First-principles data

[HSE06] tetragonal O₈SiZr₃ (I4̄2m): atomic volume = 10.6 Å3/atom
[PBEsol] trigonal O₆SrTeZr (P312): atomic volume = 14.8 Å3/atom
[PET-MAD-S 1.6 (machine-learned potential)] trigonal BiHMgRa (P3m1): atomic volume = 29.4 Å3/atom
[r²SCAN] orthorhombic CaClCs₂I₃ (Immm): atomic volume = 46.7 Å3/atom